Simulation summary

Task: estimate the RPBE//r2SCAN+rVV10 result for the ligand transfer O* + CF4 → O-CF3* + F*, which hands F to a top Si atom (originally bonded to 4 O) on a-SiO₂ carrying 1.4 free OH nm⁻² (A = 1.45 nm² per surface cell) (remark: not checked against measurements; a lower path may exist; one patch of a glass that a learned potential made; the site is in a strained three-membered ring; the surface is metastable, as it has a lower form).
Answer: ΔE‡ relative to the adsorbed state 3.02 eV, transition-state energy relative to the separated reactants 3.30 eV, activation energy of the reverse reaction 3.56 eV and effective barrier, defined as the largest rise from any state to a later state 3.30 eV

Task: estimate the HSE06-D3(BJ)//r2SCAN+rVV10 with a CCSD(T) cluster correction result for the etch step (*N)2(*NH)SiH + HF(g) + NH3(g) → (*N)2(*NH)SiF + H2(g) + NH3(g) (HF replacing H, with NH3 as the proton's relay) on β-Si₃N₄(0001) with 6.0 × 10¹⁴ Si-H and 6.0 × 10¹⁴ NH cm⁻² (1.50 nm² slab model) (remark: r2SCAN+rVV10 missed its lab check on barriers; a higher saddle may lie on the way; the saddle covers only part of the step).
Answer: intrinsic activation barrier (referenced to the adsorbed reactants) 1.59 eV, transition-state energy relative to the separated reactants 0.61 eV and energy barrier for the back reaction from the adsorbed product complex 2.49 eV

Q: What does HSE06-D3(BJ)//r2SCAN+rVV10 give for the etch step H2O2(g) → H2O (near the surface, with no covalent bond to it) + O (on a further Si and a further Si), with the surface's Si-Si parted (the first reaction of H2O2 near the Si-Si dimer bond of (*Si)2(*SiH)SiH; biaxially strained by -2%) on (100) silicon with a 2×1 dimer reconstruction and every dimer atom singly H-terminated (1.14 nm² slab model) (remark: r2SCAN+rVV10 missed its lab check on barriers; another bond may react more easily)?
A: The intrinsic activation barrier (referenced to the adsorbed reactants) is 1.15 eV, the transition-state energy relative to the separated reactants is 0.94 eV, the reverse barrier height is 6.16 eV and the overall E_a (max. rise from any state to a later state) is 1.15 eV.

Task: estimate the r2SCAN+rVV10 result for the reaction GeH4(g) → GeH3* + H* (dissociative adsorption) at the two atoms of one dimer (bare As and bare As) on clean GaAs(001) with the c(4×4)β reconstruction (middle dimer in its block, cell area 1.28 nm²) (remark: this method missed its lab check on barriers).
Answer: transition-state energy relative to the adsorbed state 1.65 eV, transition-state energy relative to the separated reactants 1.40 eV and energetic span of the reaction path (largest rise from any state to a later one) 1.65 eV